Simulation summary

| Compound | Space group | System | Method | Result |
|---|---|---|---|---|
| trigonal barium tantalum oxide Ba5Ta4O15 | P-3m1 | tantalum 4f7/2 core state | HSE | binding energy relative to the valence band maximum 22.57 eV |
| tetragonal barium lanthanum platinum oxide BaLa2PtO5 | P4/mbm | oxygen 1s core state, reference: IrO2, in space group 136 | r²SCAN | binding energy relative to the valence band maximum 528.86 eV; core-level shift -1.14 eV; core-level shift excluding final-state screening -2.21 eV; screening contribution to the core-level shift 1.07 eV |
| SrGe4O9 | P321 | Sr 3d5/2 core level | HSE | binding energy relative to the valence band maximum 129.98 eV |
| β-Li3TaO4 | - | tantalum 4f core state, reference: tantalum, in space group 229 | r²SCAN | binding energy relative to the valence band maximum 23.14 eV; core-level shift 1.54 eV; core-level shift excluding final-state screening -0.65 eV; screening contribution to the core-level shift 2.19 eV |
| tetragonal Mg3BN3 | P4/mmm | boron 1s core state, reference: ZrB2, in space group 191 | r²SCAN | binding energy relative to the valence band maximum 190.12 eV; core-level shift 2.22 eV; core-level shift excluding final-state screening 0.39 eV; screening contribution to the core-level shift 1.83 eV |
| trirutile NiSb2O6 | - | nickel 2p3/2 core state | r2SCAN+U | binding energy relative to the valence band maximum 856.18 eV |
| monoclinic KInP2S7 | C2 | phosphorus 2p3/2 core state | HSE | binding energy relative to the valence band maximum 130.70 eV |
| tetragonal lanthanum molybdenum oxide La2MoO6 | I-42m | lanthanum 3d5/2 core state | HSE | binding energy relative to the valence band maximum 826.88 eV |